{"formula": "Cd2Sn2SbP3", "sg": "No. 5", "xc": "HSE06", "calculated energy gap [eV]": 0.77}
{"formula": "K3GdI6", "sg": "No. 5", "xc": "r²SCAN+rVV10", "calculated energy gap [eV]": 2.74}
{"formula": "ordered Ga0.5Al0.5Sb", "sg": "No. 160", "xc": "HSE06", "calculated energy gap [eV]": 0.99}
{"formula": "AgCr3O8", "sg": "No. 12", "xc": "HSE06", "calculated energy gap [eV]": 2.86}
{"formula": "SmTmO3", "sg": "No. 62", "xc": "HSE06", "remark": "4f levels left out", "calculated energy gap [eV]": 6.40}
{"formula": "Ba3Sn2", "sg": "P43212", "xc": "evGW0", "calculated energy gap [eV]": 0.81}
{"formula": "Ag2SiTeS2", "sg": "No. 44", "xc": "r²SCAN+rVV10", "calculated energy gap [eV]": 1.15}
{"formula": "AgMg2InSe4", "sg": "Cm", "xc": "HSE06", "calculated energy gap [eV]": 1.16}
{"formula": "GaSiO3", "sg": "No. 15", "xc": "DD-RSH-CAM with spin-orbit coupling", "calculated energy gap [eV]": 5.23}
{"formula": "ordered Hg0.5Zn0.5Te", "sg": "No. 115", "xc": "r2SCAN", "calculated energy gap [eV]": 0.47}
{"formula": "Ba2La2Se5", "sg": "Cmce", "xc": "DD-RSH-CAM with spin-orbit coupling", "calculated energy gap [eV]": 2.30}
{"formula": "Mg4GeSi", "sg": "R-3m", "xc": "HSE06", "calculated energy gap [eV]": 0.52}
{"formula": "In2(N2H6)F8·2H2O", "sg": "No. 2", "xc": "HSE06", "calculated energy gap [eV]": 7.19}
{"formula": "Ag2CdSiTe4", "sg": "I-42m", "xc": "HSE06+D3", "calculated energy gap [eV]": 1.24}
{"formula": "SrCaAl4O8", "sg": "No. 4", "xc": "HSE06", "calculated energy gap [eV]": 5.94}
{"formula": "Sm3RuGa3", "sg": "No. 63", "xc": "r²SCAN+rVV10", "remark": "4f levels left out", "calculated energy gap [eV]": 0.00}
{"formula": "ordered MgSe0.5S0.5", "sg": "No. 115", "xc": "HSE06", "calculated energy gap [eV]": 3.87}
{"formula": "SrBi2O6", "sg": "P-31m", "xc": "HSE06", "calculated energy gap [eV]": 2.79, "experiment": "optical gap 2.0 eV (diffuse reflectance)"}
{"formula": "Y16Hf15ZrO56", "sg": "R-3m", "xc": "HSE06", "calculated energy gap [eV]": 4.77}
{"formula": "Sr2Ga2O5", "sg": "No. 61", "xc": "HSE06", "calculated energy gap [eV]": 4.83}
{"formula": "ordered Mg0.75Zn0.25S", "sg": "No. 31", "xc": "r²SCANh", "calculated energy gap [eV]": 4.37}
{"formula": "InSbO4", "sg": "No. 13", "xc": "HSE06", "calculated energy gap [eV]": 2.91}
{"formula": "C2H2N6", "sg": "No. 14", "xc": "DD-r²SCANH", "calculated energy gap [eV]": 5.90}
{"formula": "Sm2Si2O7", "sg": "No. 14", "xc": "HSE06", "remark": "4f levels left out", "calculated energy gap [eV]": 6.50}